First-principles data

PET-OMAD-S (machine-learned potential) run on YSc4Pd5 [P4/mmm] finished: G_H = 35.35 GPa, modulus of elasticity (Hill average) = 95.59 GPa, elastic stiffness c11 = 141.2 GPa, elastic stiffness c12 = 90.72 GPa, elastic stiffness c13 = 88.95 GPa, elastic stiffness c33 = 150.6 GPa
PBEsol run on tetragonal CsClF [I4/mmm] finished: G_H = 8.13 GPa, modulus of elasticity (Hill average) = 21.49 GPa, elastic stiffness c11 = 28.03 GPa, elastic stiffness c12 = 15.69 GPa, elastic stiffness c13 = 11.22 GPa
MACE-MPA-0 (machine-learned potential) run on rhombohedral Nb2Zr2C3 [R-3m] finished: G_H = 86.80 GPa, modulus of elasticity (Hill average) = 227.1 GPa, elastic stiffness c11 = 371.8 GPa, elastic stiffness c12 = 130.3 GPa, elastic stiffness c13 = 119.2 GPa, elastic stiffness c33 = 304.9 GPa
MACE-MPA-0 (machine-learned potential) run on cubic Sr2P [Fd-3m] finished: G_H = 11.71 GPa, modulus of elasticity (Hill average) = 29.68 GPa, elastic stiffness c11 = 34.13 GPa, elastic stiffness c12 = 14.83 GPa, elastic stiffness c44 = 13.33 GPa, polycrystalline Poisson's ratio ν (Hill average) = 0.267
Stillinger-Weber (force field) run on monoclinic HgZnSeTe [C2] finished: G_H = 21.36 GPa, modulus of elasticity (Hill average) = 56.88 GPa, highest Γ-point phonon frequency of the simulation cell = 300.1 1/cm, ΔH_mix relative to Hg2SeTe (I-42m) and Zn2SeTe (I-42m) = 7.333 meV atom⁻¹, polycrystalline Poisson's ratio ν (Hill average) = 0.332, polycrystalline longitudinal elastic wave velocity v_l = 3.482 km/s
SevenNet-l3i5 (machine-learned potential) run on IrRhP4 [Pc] finished: G_H = 45.96 GPa, modulus of elasticity (Hill average) = 126.5 GPa, highest Γ-point phonon frequency of the simulation cell = 441.2 1/cm, ΔH_mix relative to RhP2 (P21/c) and IrP2 (P21/c) = -3.388 meV atom⁻¹, polycrystalline Poisson's ratio ν (Hill average) = 0.376, polycrystalline longitudinal elastic wave velocity v_l = 5.541 km/s
PBEsol run on Li2YO6I [R-3] finished: G_H = 64.67 GPa, modulus of elasticity (Hill average) = 162.3 GPa, elastic stiffness c11 = 197.8 GPa, elastic stiffness c12 = 51.27 GPa, elastic stiffness c13 = 78.43 GPa
MACE-MPA-0 (machine-learned potential) run on tetragonal Ga2Co [I4/mmm] finished: G_H = 46.64 GPa, modulus of elasticity (Hill average) = 120.7 GPa, elastic stiffness c11 = 170.1 GPa, elastic stiffness c12 = 46.01 GPa, elastic stiffness c13 = 72.53 GPa, elastic stiffness c33 = 160.2 GPa
r2SCAN run on rhombohedral Ag3K3Sb2 [R-3m] finished: G_H = 10.76 GPa, modulus of elasticity (Hill average) = 27.71 GPa, elastic stiffness c11 = 38.59 GPa, elastic stiffness c12 = 12.67 GPa, elastic stiffness c13 = 13.38 GPa, elastic stiffness c33 = 39.78 GPa
SG4 run on HfTiS4 [Imma] finished: G_H = 32.02 GPa, modulus of elasticity (Hill average) = 78.70 GPa, highest Γ-point phonon frequency of the simulation cell = 350.0 1/cm, polycrystalline Poisson's ratio ν (Hill average) = 0.229, polycrystalline longitudinal elastic wave velocity v_l = 4.330 km/s, speed of sound (shear waves, polycrystal) = 2.567 km/s
PET-OMat-S (machine-learned potential) run on monoclinic Sn3Ge3Se2S2Te2 [Cm] finished: G_H = 14.71 GPa, modulus of elasticity (Hill average) = 37.75 GPa, highest Γ-point phonon frequency of the simulation cell = 208.8 1/cm, ΔH_mix relative to Sn3Ge3Se4Te2 (Cm) and Sn3Ge3S4Te2 (Cm) = 0.359 meV atom⁻¹, polycrystalline Poisson's ratio ν (Hill average) = 0.283, polycrystalline longitudinal elastic wave velocity v_l = 2.999 km/s
PET-OMAD-S (machine-learned potential) run on Al5AsTe4 [Immm] finished: G_H = 32.02 GPa, modulus of elasticity (Hill average) = 81.15 GPa, highest Γ-point phonon frequency of the simulation cell = 251.9 1/cm, polycrystalline Poisson's ratio ν (Hill average) = 0.267, polycrystalline longitudinal elastic wave velocity v_l = 4.381 km/s, speed of sound (shear waves, polycrystal) = 2.470 km/s